{"compound": "gallium mononitride (GaN)", "system": "Fe(Ga)-B(Ga) complex, charge +1, spin 3, about C1 symmetry, nucleus: Ga with 4 N at 1.93 to 1.95 Å, 5.5 Å from the atom with the most spin", "method": "DD-PBE0 on HSE06 geometries", "remark": "a state with opposed spins is lower; not HSE06's ground state; the isotropic part lacks core polarization", "isotropic hf interaction constant a of ⁶⁹Ga [MHz]": -15.7, "b(⁶⁹Ga) (axial hf term, A∥ = a + 2b) [MHz]": -0.18}